Au4InSnY2 [R-3m] by r2SCAN meta-GGA → bulk modulus K 98 GPa
As4Ir3Ru3Sr [P-6m2] by DFT (PBE) → bulk modulus K 191 GPa
B2BaF2O3 [P31m] by r2SCAN meta-GGA → calculated density 4.67 g/cm3, energy relative to the most stable decomposition products 16 meV/atom, E_coh 6.24 eV per atom
vacancy-ordered double perovskite cesium titanium(IV) iodide by DFT (PBE) → mean atomic volume 46.0 Å³/atom
CrVCl4 [C2/c] by r2SCAN+U+rVV10 → largest altermagnetic splitting between spin-up and spin-down bands 0.35 eV, average AM spin splitting 0.049 eV, energy gain of the most stable altermagnetic configuration over the lowest non-altermagnetic one 6.3 meV per magnetic atom
strontium hafnium oxide (SrHfO3) [R-3c] by r2SCAN meta-GGA → calculated density 7.61 g/cm3, energy relative to the most stable decomposition products -44 meV/atom, E_coh 6.98 eV per atom; vs measured: SrHfO3 (orthorhombic perovskite, Pnma): density = 7.6 g/cm³
CuF6Fe [P2_1/c] by r2SCAN+U → calculated density 4.09 g/cm3
MoCrBH [P4/mbm] by r2SCAN meta-GGA → net magnetic moment μ 0.00 μB per atom
BeF3H [Pnma] by DFT (PBE) → net magnetic moment μ 0.00 μB per atom
Ba(OH)2·H2O [Pmc21] by r2SCAN+rVV10 → calculated smallest direct band-gap energy Eg,dir 4.91 eV
Ba2CdSb2 [Cmc2_1] by DFT (PBE) → net magnetic moment μ 0.00 μB per atom
Cl6GdNaRb2 [P4/mnc] by r2SCAN+rVV10 (remark: the magnetic order is undecided) → net magnetic moment μ 0.70 μB per atom